When Ba2Zn in C2/m, monoclinic is calculated with DFT (PBEsol), the average DOS within approximately ±0.4 eV of the Fermi level is 0.994 states/eV per atom.

When MnFeCo2Ni8 in Fmm2, orthorhombic is calculated with r2SCAN meta-GGA, the average DOS within approximately ±0.4 eV of the Fermi level is 0.829 states/eV per atom, the spin polarization near EF is -64.11 %, the largest normal-mode wavenumber at the simulation cell's Brillouin-zone center is 344.3 cm-1, the maximum local spin moment is 3.510 μB and the energy of mixing ΔE_mix (reference states: FeCoNi4 and MnCoNi4, both in space group Pmm2) is 3.323 meV/atom.

We ran r2SCAN meta-GGA on Mg2ZnBe3As3H3 in R3, rhombohedral and found that its average DOS within approximately ±0.4 eV of the Fermi level is 0.073 states/eV per atom and its largest normal-mode wavenumber at the simulation cell's Brillouin-zone center is 1576 cm-1.

We ran r2SCAN meta-GGA on Zr2ZnIn in P4/mmm, tetragonal and found that its average DOS within approximately ±0.4 eV of the Fermi level is 0.786 states/eV per atom.

When HfSn4Se9Te in P3m1, trigonal (in the unit cell of HfPt4Se9Te) is calculated with HSE06 hybrid DFT, the average DOS within approximately ±0.4 eV of the Fermi level is 0.060 states/eV per atom.

We ran r2SCAN meta-GGA on BaSr2ZrAl2O9 in P-3m1, trigonal and found that its average DOS within approximately ±0.4 eV of the Fermi level is 0.619 states/eV per atom.

When Sn2Pt2S2Te5Se in Cm, monoclinic is calculated with r2SCAN meta-GGA (remark: doubtful: it relaxed to a cell whose proportions differ from the given one's by over 8%), the average DOS within approximately ±0.4 eV of the Fermi level is 0.214 states/eV per atom, the GH is 16.39 GPa, the polycrystalline Young's modulus (Hill) is 40.76 GPa, the Poisson's ratio (Voigt–Reuss–Hill average) is 0.243, the polycrystalline longitudinal sound velocity is 2.612 km s⁻¹ and the vt (polycrystal) is 1.521 km s⁻¹.

When CoRh3Si8 in Pm-3m, cubic is calculated with r2SCAN meta-GGA, the average DOS within approximately ±0.4 eV of the Fermi level is 0.295 states/eV per atom and the largest normal-mode wavenumber at the simulation cell's Brillouin-zone center is 396.6 cm-1.

When Ni10SnGe in C2/m, monoclinic is calculated with r2SCAN meta-GGA (remark: doubtful: the cells may be in different spin or electronic states, so their differences needn't come from the stated change), the average DOS within approximately ±0.4 eV of the Fermi level is 0.897 states/eV per atom and the energy of mixing ΔE_mix (reference states: Ni5Sn and Ni5Ge, both in space group Cmmm) is 5.328 meV/atom.

We ran optB88-vdW on MgCd3Pd6Si2 in R3m, rhombohedral and found that its average DOS within approximately ±0.4 eV of the Fermi level is 0.288 states/eV per atom.

When orthorhombic IrSi is calculated with HSE06 hybrid DFT, the average DOS within approximately ±0.4 eV of the Fermi level is 0.226 states/eV per atom.

When NbSeS4 in C2/c, monoclinic is calculated with LDA+SOC, the average DOS within approximately ±0.4 eV of the Fermi level is 0.337 states/eV per atom.

When Sc3Co6CdIn2 in C2/m is calculated with HSE06 hybrid DFT, the average DOS within approximately ±0.4 eV of the Fermi level is 0.303 states/eV per atom and the largest normal-mode wavenumber at the simulation cell's Brillouin-zone center is 265.0 cm-1.

We ran DFT-LDA on Fe3GaZn2 in P6/mmm, hexagonal (in the unit cell of Fe3GaSn2) and found that its average DOS within approximately ±0.4 eV of the Fermi level is 1.149 states/eV per atom and its maximum local spin moment is 2.262 μB.

We ran r2SCAN+rVV10 on Mn3B4 in Immm, orthorhombic and found that its average DOS within approximately ±0.4 eV of the Fermi level is 0.304 states/eV per atom, its spin polarization near EF is 2.75 % and its maximum local spin moment is 2.503 μB. In the lab, it shows an ordered moment of 2.92 μB (orthorhombic, for Mn, 4.2 K, Mn I site).

When TaNbPt2Pd8 in C2/m, monoclinic (uniaxial [100] strain of +1.5%) is calculated with HSE06 hybrid DFT, the average DOS within approximately ±0.4 eV of the Fermi level is 0.414 states/eV per atom, the strain energy is 2.016 meV/atom and the tension-positive uniaxial stress is 2.587 GPa.

When Ru5Si in P2/m, monoclinic is calculated with r2SCAN meta-GGA, the average DOS within approximately ±0.4 eV of the Fermi level is 1.001 states/eV per atom.

When LaInGe2 in P-3m1, trigonal is calculated with HSE06 hybrid DFT, the average DOS within approximately ±0.4 eV of the Fermi level is 0.295 states/eV per atom and the largest normal-mode wavenumber at the simulation cell's Brillouin-zone center is 198.0 cm-1.

We ran HSE06 hybrid DFT on Y6BiO12 in R-3, rhombohedral (uniaxial [0001] strain of -1.6%) and found that its average DOS within approximately ±0.4 eV of the Fermi level is 0.464 states/eV per atom, its strain energy is 2.438 meV/atom and its tension-positive uniaxial stress is -3.540 GPa.

When Y3LuGa2B2 in Cm, monoclinic is calculated with LAK, the average DOS within approximately ±0.4 eV of the Fermi level is 0.556 states/eV per atom.

When Ti3Nb2Pd in P4/mmm is calculated with DFT (PBEsol), the average DOS within approximately ±0.4 eV of the Fermi level is 1.237 states/eV per atom.

We ran r2SCAN meta-GGA on ScCo2CSi in Fmm2, orthorhombic and found that its average DOS within approximately ±0.4 eV of the Fermi level is 0.473 states/eV per atom and its largest normal-mode wavenumber at the simulation cell's Brillouin-zone center is 549.9 cm-1.

When CaSn2Ge2 in C2/m, monoclinic is calculated with HSE06 hybrid DFT, the average DOS within approximately ±0.4 eV of the Fermi level is 0.237 states/eV per atom.

When TaFeNi2 in I4/mmm, tetragonal is calculated with HSE06 hybrid DFT, the average DOS within approximately ±0.4 eV of the Fermi level is 0.394 states/eV per atom, the spin polarization near EF is 1.33 % and the maximum local spin moment is 2.940 μB.

When Ta6C5 in C2/m, monoclinic ((001) in-plane biaxial strain of +1%) is calculated with r2SCAN+SOC, the average DOS within approximately ±0.4 eV of the Fermi level is 0.313 states/eV per atom, the strain energy is 3.910 meV/atom and the mean in-plane stress σ∥ (positive = tensile) is 5.210 GPa.

We ran HSE06 hybrid DFT on MnAu4 in C2/m (remark: not the ground state) and found that its average DOS within approximately ±0.4 eV of the Fermi level is 0.259 states/eV per atom and its maximum local spin moment is 4.587 μB. Experimentally, MnAu4 (I4/m) has an ordered moment of 4.15 μB (for Mn).

We ran r2SCAN meta-GGA on RhMg in R-3m and found that its average DOS within approximately ±0.4 eV of the Fermi level is 0.649 states/eV per atom, its GH is 67.27 GPa, its polycrystalline Young's modulus (Hill) is 172.1 GPa, its elastic tensor component C11 is 225.9 GPa, its elastic tensor component C12 is 87.03 GPa and its elastic tensor component C13 is 76.78 GPa.

When Ta4TeSe7 in P3m1, trigonal is calculated with HSE06+D3(BJ), the average DOS within approximately ±0.4 eV of the Fermi level is 0.395 states/eV per atom.

When PtAu3 in P4/mmm is calculated with optB86b-vdW, the average DOS within approximately ±0.4 eV of the Fermi level is 0.466 states/eV per atom.

We ran DFT (PBEsol) on WCrMo in Fmm2, orthorhombic and found that its average DOS within approximately ±0.4 eV of the Fermi level is 0.681 states/eV per atom, its largest normal-mode wavenumber at the simulation cell's Brillouin-zone center is 305.2 cm-1 and its energy of mixing ΔE_mix (reference states: WCr2 and WMo2, both in space group I4/mmm) is 36.48 meV/atom.

When Ca6Ni3Pd2Rh in Immm, orthorhombic is calculated with BLYP, the average DOS within approximately ±0.4 eV of the Fermi level is 0.538 states/eV per atom.

We ran DFT (PBEsol) on La4SnPb3O4 in I4mm, tetragonal (remark: doubtful) and found that its average DOS within approximately ±0.4 eV of the Fermi level is 0.300 states/eV per atom.